Task: estimate the SevenNet-0+D3(BJ) (machine-learned potential) result for NpI₃ (P6₃/m, hexagonal) (remark: without LO-TO splitting).
Answer: maximum zone-center phonon frequency (no LO-TO splitting) 114 cm^-1

Task: estimate the DFT-LDA result for SrCo₃B (Imma, orthorhombic) (remark: doubtful: it includes the strain energy of another functional's geometry).
Answer: heat of formation 0.04 eV/atom

Q: What does G0W0+BSE give for C6H16O14 (P-1) (at 0.5 GPa)?
A: The ground-state direct-exciton binding energy is 1.210 eV and the refractive index n at 589 nm with electron-hole interaction is 1.609.

Q: What does PBEsol+D3 give for Ba₃As₂Sb (P-62m, hexagonal)?
A: The calculated min. direct gap is 0.373 eV.

Task: estimate the GGA-PBEsol result for As2SeO6 (Ccce).
Answer: volume per atom 11.5 Å³ per atom

Task: estimate the optPBE-vdW result for MoW3NiSi7 (Pmm2).
Answer: volume per atom 15.8 Å³ per atom

Task: estimate the HSE result for CoPtCu6 (P-6m2).
Answer: lowest zone-centre optic mode frequency (negative when imaginary) -277.4 cm^-1

Q: What does GGA-PBEsol give for Zn₂SnAs₃ (Cc, monoclinic)?
A: The heat of formation is -0.08 eV/atom.

Q: What does EAM (force field) give for CoNi₃ (Pmmn, orthorhombic)?
A: The K_0 is 166 GPa.

Task: estimate the AM05 result for Sr₄ZnO₅ (I4, tetragonal) (on the lattice of Ca4ZnO5).
Answer: calculated min. direct gap 3.267 eV

Task: estimate the GGA-PBEsol result for Nb₂IrCo (R-3m, rhombohedral) (remark: doubtful).
Answer: mean NN distance 2.692 Å

Q: What does BEEF-vdW give for Mo₃CrAl₂C₂ (P3m1, trigonal)?
A: The volume per atom is 12.8 Å³ per atom.

Q: What does HSE give for FeRh₄Zn₂Sn (P4/mmm, tetragonal)?
A: The calculated band gap is 0.00 eV.

Task: estimate the HSE result for Hf₃Pd (Pm-3n, cubic).
Answer: average DOS within approximately ±0.2 eV of the Fermi level 0.831 states/eV per atom

Q: What does r²SCAN give for ordered ZrNbAl₀.₅Ga₀.₅ (I4mm, tetragonal)?
A: The density ρ is 6.710 g/cm³, the mean NN distance is 2.793 Å, the cell parameter a is 5.485 Å and the unit-cell parameter c is 30.60 Å.

Q: What does PET-MAD-S 1.6 (machine-learned potential) give for Sr2SH2 (P-3m1) (remark: without LO-TO splitting)?
A: The maximum zone-center phonon frequency (no LO-TO splitting) is 912 cm^-1.